bare ($\bar{1}$11) surface of monoclinic ZrO$_{2}$, F atom (in C2F3O2; bonded to C; one of 3 alike) of reacted CF3COOH (split into C2F3O2 (on Zr) and H (on O)), coverage = 0.75/nm2 by r2SCAN ΔSCF on r2SCAN+rVV10 geometries (remark: not checked against measurements; other products may be lower) -> F 1s binding energy shift relative to F bonded to C in gas-phase CF$_{3}$COOH -1.55 eV, initial-state term of ΔE$_{B}$(F 1s) relative to F attached to C in CF$_{3}$COOH gas -0.47 eV, screening contribution to the F 1s binding energy shift with respect to F bound to C in gaseous CF$_{3}$COOH -1.08 eV
a-HfO$_{2}$ with OH coverage of 6.7 nm⁻², F atom (bonded to C) of intact adsorbed CF2, coverage = 0.84/nm2 by PBEsol ΔSCF on r2SCAN+rVV10 geometries (remark: not checked against measurements; one small patch, and a learned potential made the glass; partly dissociated, with a bond stretched by over 18%; at best metastable, as a reacted form is lower; a bond of the surface opens) -> F 1s binding energy shift relative to F bonded to C in gas-phase CF$_{2}$ -4.80 eV
4H-silicon carbide (P6$_{3}$mc, hexagonal), defect pair of a substitutional vanadium impurity at the Si site and an interstitial F atom, 4H polytype, charge 0, on the Si site with 4 C at 1.89 to 1.90 Å, atom: F with 2 Si at 1.88 Å, 1 V at 1.90 Å and 6 C at 2.26 to 2.31 Å, part of the defect by r2SCAN ΔSCF (remark: such values missed their lab check, which had only other elements) -> F 1s core-level binding energy shift relative to substitutional F on the C site in charge state +1 -2.33 eV, initial-state contribution to the F 1s core-level shift relative to substitutional F on the C site in charge state +1 -2.20 eV, final-state component of the F 1s CLS (vs. F_C with q = +1) -0.13 eV
bare GaN(10-10), F atom (in C5HF6O2; bonded to C, and to Ga of the surface) of reacted hexafluoroacetylacetone (enol) (split into C5HF6O2 (on Ga and N) and H (on N)), coverage 1.01 per nm² by HSE06 ΔSCF on r2SCAN+rVV10 geometries (remark: not checked against measurements; other products may be lower) -> core-level F 1s binding-energy shift relative to F bonded to C in gaseous Hhfac, a mean over 3 such atoms -2.03 eV